First-principles data

gaseous ZrF4(PH3)⁻, doublet, anion of: tetrafluoro(phosphine)zirconium
functional: ωB97X-D3(BJ)
net spin on coordinated PH₃ by Hirshfeld partitioning: 0.42

TiN (100), bare, reaction [C4H7O]* + RuCp2 → C5H5* + [C4H7O]Ru(C5H5)* (RuCp2 = bis(cyclopentadienyl)ruthenium) at a full inhibitor layer of butanal (bound by butanal → C4H7O* + ½ H2; 5.6 per nm²), less one molecule per cell,, slab cell with a surface area of 1.78 nm²
functional: optB88-vdW//r2SCAN+rVV10
remark: not checked against measurements
E(adsorbed products) − E(separated reactants): 1.40 eV

AlNi (space group Pm-3m), free-standing (110) nanofilm (thickness 3.04 nm), 15 atomic layers thick, top surface covered by an ordered hydrogen overlayer at 8.6 atoms nm⁻²
functional: PBEsol on rescaled r2SCAN geometries
remark: not checked against measurements
hydrogen adsorption energy ΔE<sub>ads</sub> per adatom (referenced to ½ H<sub>2</sub>, negative if favorable, without zero-point correction): -0.51 eV

gas-phase reaction Si(CH3)3(N(C(CH3)(NCH(CH3)2))(CH(CH3)2)) → Si(CH3)3(N(C(CH3)(NH))(CH(CH3)2)) + CH3CHCH2
functional: r2SCAN+rVV10//PBE0-D3(BJ)
remark: not checked against measurements; a species has a lower, rearranged form
molar reaction enthalpy at 298 K: 79.5 kJ mol⁻¹